Computed values

cubic InP in F-43m, Pt interstitial, neutral defects at 1e20 cm⁻³ by PBEsol (partly with r2SCAN force constants) + T-matrix and Boltzmann transport (remark: the same calculation in r2SCAN missed its lab check; from a small supercell, whose images affect the defect strongly; rough, as an atom is too loosely held to be harmonic) → average phonon-defect scattering rate at 0.5 THz 3.9 ns⁻¹, average phonon-defect scattering rate at 1 THz 33 ns⁻¹, average phonon-defect scattering rate at 1.5 THz 76 ns⁻¹, average phonon-defect scattering rate at 2 THz 86 ns⁻¹, average phonon-defect scattering rate at 3 THz 74 ns⁻¹